[HSE06, on the structure from r²SCAN+rVV10] HfGe4S6 (R3c): high-frequency dielectric constant (HSE06) = 9.88
[DD-r²SCANH with spin-orbit coupling] CdIn2SnP4 (I-4, #82): calculated bandgap energy = 1.18 eV
[QSGW] B3O2F5 (P21): minimum direct band gap (QSGW) = 15.21 eV
[r²SCAN+rVV10] Ag3Au3Sn10P12 (R3m), temperature: 300: c-axis phonon thermal conductivity κ_ph at T = 300 K (Boltzmann transport equation, r²SCAN meta-GGA) = 0.49 W m⁻¹ K⁻¹
[r²SCAN+rVV10] Ag2ZnSnTeS3 (Cm, #8) (remark: without LO-TO splitting): highest-frequency Γ mode without LO–TO splitting = 336 cm⁻¹
[r²SCAN] KMn4O8 (Cm): cell volume per atom = 10.7 Å^3/atom
[r²SCAN+rVV10] LiMgIrSn (F-43m, #216): transparency bandwidth above the lowest plasmon energy = 0.00 eV, width of the spectral range with hyperbolic behavior = 0.00 eV, chroma √(a*² + b*²) = 1, perceptual lightness L* = 72, a* = -1, CIE b* = 1
[a learned potential, on a structure that the potential relaxed and DFT didn't] CaRe4B4 (P42/n): volume of the MLFF-optimized structure without DFT optimization = 12.75 Å^3/atom, MLFF formation energy E_form of the MLFF-optimised structure without DFT re-optimisation = -0.244 eV atom⁻¹, MLIP energy above competing phases (MLIP-relaxed structure, no DFT relaxation) = 39 meV atom⁻¹
[HSE06 with spin-orbit coupling] Tl2Pb3O4 (C2/c, #15): difference between the direct and fundamental band gaps (HSE06+SOC) = 0.05 eV, HSE06 band gap reduction due to spin-orbit coupling = 0.07 eV
[r²SCAN] BeB2S4 (P42/m, #84): magnetization M = 0.00 μB per atom
[r²SCAN] Pb2Te7O16 (C2, #5), (20-1) surface: surface energy γ = 0.21 J m-2
[HSE06] Mg3MnO4 (Pm-3m, #221), temperature: 300, grain: 20 (remark: without scattering by spins): largest principal value of the lattice thermal conductivity tensor at 300 K (HSE06, phonon BTE) = 23.87 W m⁻¹ K⁻¹, κ_L,avg (300 K, isotopically pure, BTE, HSE06) = 24.47 W m⁻¹ K⁻¹, κ_ph(300 K) along a from HSE06 Boltzmann transport calculations = 23.87 W m⁻¹ K⁻¹, κ_lat along the b axis at 300 K from the phonon Boltzmann equation in HSE06 = 23.87 W m⁻¹ K⁻¹, BTE-predicted c-direction phonon thermal conductivity κ_ph at 300 K in HSE06 = 23.87 W m⁻¹ K⁻¹
[r²SCAN] Sc4TiNb4N2 (I4/mmm, #139): magnetization M = 0.00 μB per atom
[r²SCAN+U with independent particles and HSE06's gap, where absorption reaches 1 per μm] LuMgFeO4 (R3m, #160), gap: HSE06, wavelength: 193, thickness: 500: threshold energy hν for an absorption coefficient of 1 per micron = 3.03 eV
[PBEsol] Mo2Co (I4/mcm): D_calc = 10.20 g/cm³, electronic density of states at the Fermi level N(E_F) = 1.08 per eV per atom
[r²SCAN] Pb5Te (Imm2, #44): formation energy from the elements = 0.01 eV atom⁻¹